DFT results

| Crystal | System | Functional | Remark | Hf 4f7/2 BE (vs. E_vac of the adsorbate-free surface, one-point calibration to experiment) [eV] |
|---|---|---|---|---|
| fluorinated monoclinic HfO2(001), with 7.6 bridging F per nm² | surface Hf atom (bonded to 2 F and 3 O, and to 2 F of the adsorbate; 0.8 Å below the adsorbate-free surface's top heavy atom) beside reacted F2 (split into 2 × F (on Hf)), coverage 0.95 per nm² | PBEsol ΔSCF on r2SCAN+rVV10 geometries | its lab check passed, but had no case like this; one of several forms of this termination; the surface is metastable, as it has a lower form; its calibration, in a metal, may not carry over; other products may be lower; less sure for a transition metal in a compound | 22.88 |